DFT results

We ran PET-OMat-S (machine-learned potential) on tetragonal Ag2Al2Co in I4mm and found that its elastic constant C44 is 57.56 GPa, its Poisson's ratio (Hill average) is 0.356, its longitudinal speed of sound in a polycrystal is 4.591 km/s, its transverse speed of sound in a polycrystal is 2.171 km/s and its elastic Debye temperature is 294.7 K.

When CdI2-type S2Si is calculated with PET-OMat-S+D3(BJ) (machine-learned potential), the elastic constant C44 is 10.08 GPa and the Poisson's ratio (Hill average) is 0.258.

We ran PET-OMAD-S (machine-learned potential) on tetragonal Ba2CuSr2 in P4/mmm and found that its elastic constant C44 is 10.91 GPa and its Poisson's ratio (Hill average) is 0.203.

When tetragonal Cu4Ni in I4/m is calculated with PET-OMat-S (machine-learned potential), the elastic constant C44 is 87.13 GPa, the Poisson's ratio (Hill average) is 0.335, the longitudinal speed of sound in a polycrystal is 5.095 km/s, the transverse speed of sound in a polycrystal is 2.539 km/s and the elastic Debye temperature is 375.4 K.

We ran PET-OMat-S (machine-learned potential) on Au3AgIn5 in I-4m2 and found that its elastic constant C44 is 11.76 GPa, its Poisson's ratio (Hill average) is 0.385, its longitudinal speed of sound in a polycrystal is 2.708 km/s, its transverse speed of sound in a polycrystal is 1.173 km/s and its elastic Debye temperature is 136.6 K.

We ran GAM on chalcopyrite BeSiAs2 in I-42d and found that its elastic constant C44 is 70.70 GPa, its Poisson's ratio (Hill average) is 0.174, its longitudinal speed of sound in a polycrystal is 6.164 km/s, its transverse speed of sound in a polycrystal is 3.873 km/s and its elastic Debye temperature is 471.0 K.

We ran MACE-MPA-0 (machine-learned potential) on trigonal O8Sb2SrZn2 in P-3 and found that its elastic constant C44 is 11.84 GPa, its highest zone-centre vibration of the computed cell is 890.0 cm⁻¹, its Poisson's ratio (Hill average) is 0.379, its longitudinal speed of sound in a polycrystal is 4.619 km/s, its transverse speed of sound in a polycrystal is 2.042 km/s and its elastic Debye temperature is 262.4 K.

When Sc8Si4TeSe3 in R-3m is calculated with GGA-PBEsol, the elastic constant C44 is 65.90 GPa, the highest zone-centre vibration of the computed cell is 361.3 cm⁻¹, the energy of mixing from Sc2SiTe and Sc2SiSe in the R-3m structure is 13.49 meV/atom, the Poisson's ratio (Hill average) is 0.276, the longitudinal speed of sound in a polycrystal is 5.655 km/s and the transverse speed of sound in a polycrystal is 3.145 km/s.